When orthorhombic Sc2HfIr3Ge3 in Amm2 is calculated with r2SCAN meta-GGA, the interband part of Im ε(ω) at a photon energy of 3 eV is 17 and the interband part of Im ε(ω) at a photon energy of 5 eV is 10. We ran r²SCAN+rVV10 on monoclinic YAgTeSe in P21 and found that its electron effective mass at 4° from [10−1] is 0.50 m_0, its m_e* at 28° from the (100) plane normal is 0.64 m_0 and its effective electron mass in the b direction is 0.65 m_0. We ran r²SCAN+rVV10 on monoclinic AsSe2 in C2/m and found that its distance between nearest selenium atoms is 2.36 Å and its NN As–Se separation is 2.39 Å. When KScSn2Br8 in P2/m is calculated with r²SCAN+rVV10, the volume per atom is 33.5 A^3/atom.